| formula | space group | case | functional | volume [Å^3/atom] |
|---|---|---|---|---|
| WNbS2Se2 | No. 187 | - | r²SCAN+D3(BJ) | 20 |
| BiAsS | No. 12 | P = 1 GPa | r²SCAN+D3(BJ) | 25 |